{"compound": "AuCl", "space_group": "P42/ncm", "method": "PET-MAD-S 1.6+D3(BJ) (machine-learned potential)", "incompressibility [GPa]": 15}
{"compound": "MnSiCl6", "space_group": "R3, no. 146", "method": "MACE-MPA-0 (machine-learned potential)", "remark": "doubtful: it includes the strain energy of another functional's geometry", "formation energy from the elements [eV/atom]": -1.14}
{"compound": "TaNb3N4", "space_group": "Pmm2, no. 25", "system": "uniaxial [010] strain of -3%", "method": "CHGNet 0.3.0+D3(BJ) (machine-learned potential)", "volume per atom [Å3/atom]": 10.7}
{"compound": "CdSnSb2", "space_group": "R3m, no. 160", "method": "DFT-PBEsol", "volume per atom [Å3/atom]": 34.4}